{"compound": "N2SeS2O2", "space_group": "C2/c", "system": "(101) surface", "method": "r²SCAN+rVV10", "surface energy [J/m2]": 0.14}
{"compound": "SnNb₂SiP₆O₂₄", "space_group": "R3, No. 146", "method": "r²SCANh", "calculated least direct gap [eV]": 4.70, "calculated band gap with spin-orbit coupling [eV]": 4.67, "density [g/cm³]": 3.35, "energy above competing phases [meV/atom]": -6}
{"compound": "Hg4SeS3", "space_group": "C2", "system": "(110) surface", "method": "r2SCAN", "surface energy [J/m2]": 0.15}
{"compound": "CuGa2AsTe2", "space_group": "I-4m2", "system": "(001) surface", "method": "r²SCAN+rVV10", "remark": "may be polar", "surface energy [J/m2]": 1.15}
{"compound": "BeGa2Te4", "space_group": "I-4", "method": "r²SCAN+rVV10", "volume [Å³/atom]": 28.3}
{"compound": "CuNbSi", "space_group": "Pnma, No. 62", "method": "r2SCAN", "net magnetic moment [μB/atom]": 0.00}
{"compound": "Sn₁₂CuSi₁₆As₃", "space_group": "P1, No. 1", "method": "r2SCAN", "bulk modulus [GPa]": 66}
{"compound": "Ac2Ir", "space_group": "Pnma", "system": "neutral Ir vacancy", "method": "r2SCAN", "change of the net moment by a vacancy [μB]": 0.00}
{"compound": "Sn₄LiTe₅", "space_group": "I4/mmm, No. 139", "method": "r²SCAN+rVV10", "formation energy [eV/atom]": -0.38}
{"compound": "D019 GaTi₃", "space_group": "P6₃/mmc, No. 194", "method": "r2SCAN", "shear modulus [GPa]": 59, "Young's modulus [GPa]": 154}
{"compound": "GaAu₂BS₄", "space_group": "I-4, No. 82", "method": "HSE06", "calculated band gap [eV]": 1.58}
{"compound": "Tb4Zn5Ge6", "space_group": "Cmc21", "method": "r2SCAN", "formation energy [eV/atom]": -0.56}
{"compound": "Nb₄₈Si₁₅As", "space_group": "P1, No. 1", "method": "r2SCAN", "formation energy [eV/atom]": -0.48}
{"compound": "tricopper germanide (Cu₃Ge)", "space_group": "Pm-3m, No. 221", "system": "(110) slab", "method": "r2SCAN", "work function [eV]": 4.68, "measured": "Cu3Ge (Pmmn): work function = 4.47 eV (epitaxial film on sapphire, average value, Kelvin probe force microscopy)"}
{"compound": "GaZr6N3", "space_group": "P21/m", "system": "(20-1) surface", "method": "r2SCAN", "surface energy [J/m2]": 1.50}
{"compound": "HgAg₂GeTe₃S", "space_group": "Cm, No. 8", "system": "Ru on the Ag site (Ru_{Ag})", "method": "r²SCAN+rVV10, against HSE06's band edges", "defect's donor level, below the conduction-band bottom [eV]": 0.10, "defect's deepest level, from the nearer band edge [eV]": 0.10}
{"compound": "beta-germanium disulphide", "space_group": "P2₁/c, No. 14", "method": "an optimally tuned hybrid with spin-orbit coupling", "calculated band gap [eV]": 4.27, "measured": "GeS2 (phase not stated): band gap = 3.4 eV"}
{"compound": "Ti₄Sr₃BaO₁₂", "space_group": "I4mm, No. 107", "system": "Sc on the Ti site (Sc_{Ti})", "method": "the study of a defect (r²SCAN, along one configuration coordinate)", "width of the defect's emission band at half its height, at 300 K [eV]": 0.59, "defect's Huang-Rhys factor": 14.1}
{"compound": "InTiZrN", "space_group": "P-3m1, No. 164", "method": "HSE06", "net magnetic moment [μB/atom]": 0.04}
{"compound": "Rh₄CaNaGe₄", "space_group": "P4/mmm, No. 123", "method": "r2SCAN", "shear modulus [GPa]": 51, "Young's modulus [GPa]": 131}
{"compound": "orthorhombic elemental iodine", "method": "r²SCAN+rVV10", "bulk modulus [GPa]": 14, "measured": "bulk modulus = 7.7 GPa (298 K)"}
{"compound": "Ga₂Co₃La", "space_group": "P6/mmm, No. 191", "method": "r²SCAN, from the Fermi surface", "mean plasma frequency [eV]": 1.94}
{"compound": "tetragonal Mo5Si3", "space_group": "I4/mcm", "system": "(111) surface", "method": "PBEsol", "surface energy [J/m2]": 2.77}
{"compound": "CaTe₂O₅", "space_group": "P2₁/c, No. 14", "method": "r2SCAN", "bulk modulus [GPa]": 32}
{"compound": "Rh₆Th₂H", "space_group": "Fm-3m, No. 225", "method": "r2SCAN", "formation energy [eV/atom]": -0.70}
{"compound": "MoNi₇Bi₁₆O₄₈", "space_group": "C2/m, No. 12", "method": "r²SCAN+U", "calculated band gap [eV]": 0.00}
{"compound": "Al₄Ir₅Ta", "space_group": "P4/mmm, No. 123", "system": "(103) slab", "method": "r²SCAN+rVV10", "surface energy [J/m2]": 2.92}
{"compound": "NiSc₂Si₃", "space_group": "Amm2, No. 38", "system": "(102) slab, no spin", "method": "r2SCAN", "surface energy [J/m2]": 0.08}
{"compound": "normal spinel magnesium gallium oxide", "system": "(311) slab", "method": "r2SCAN", "remark": "may be polar", "surface energy [J/m2]": 1.66}
{"compound": "MnCd₄Te₅", "space_group": "I-4, No. 82", "system": "(210) slab", "method": "HSE06, as a correction to r²SCAN+rVV10", "ionisation energy by HSE06 [eV]": 5.84, "electron affinity by HSE06 at the most stable face [eV]": 3.91}
{"compound": "FeMg₂F₆", "space_group": "P4₂/mnm, No. 136", "method": "r²SCAN+U", "formation energy [eV/atom]": -3.41}
{"compound": "AlV2O4", "space_group": "Fd-3m", "system": "(001) surface", "method": "r2SCAN", "adsorption energy of whole CH4 in r2SCAN [eV]": -0.17}